DFT results

* copper cadmium tin telluride Cu2CdSnTe4 [I-42m, #121]: LDA atomic volume 28.3 Å³/atom